formula & symmetry & case & method & result \\
\hline
calcite-type ScBO3 & - & - & HSE & theoretical least direct gap 6.30 eV \\
Mo2F & P-3m1 & - & r²SCAN & energy of formation -0.40 eV/atom \\
PF3 & Pnma, no. 62 & element: P & BSE on r2SCAN & depth of the P K edge's first peak under the conduction band by the Bethe-Salpeter equation 7.5 eV; linear dichroism of the P K edge 1.52 Mb \\
CaNbO3 & Pnma, no. 62 & - & r2SCAN+rVV10 & shear modulus 82 GPa; Young's modulus 214 GPa \\